[DD-PBE0 on HSE06 geometries] alpha-aluminum oxide, complex of an aluminum monovacancy and substitutional carbon on the aluminum site, charge +2, spin 2, about C1 symmetry, nucleus: Al with 6 O at 1.89 to 1.94 Å, part of the defect, 3.69 Å from the atom with the most spin (remark: the ground state is unsure; the isotropic part lacks core polarization): isotropic ²⁷Al HFCC = -0.16 MHz, b(²⁷Al) = (A∥ − A_iso)/2 = 0.20 MHz
[DD-PBE0 on HSE06 geometries] wurtzite AlN (space group P63mc), C on N's site next to a vacancy of N, charge +3, spin 1/2, about Cs symmetry, nucleus: Al with 3 N at 1.88 to 1.89 Å and 1 C at 1.93 Å, 1.93 Å from the atom with the most spin (remark: the isotropic part lacks core polarization): isotropic ²⁷Al HFCC = -25.3 MHz, b(²⁷Al) = (A∥ − A_iso)/2 = -0.23 MHz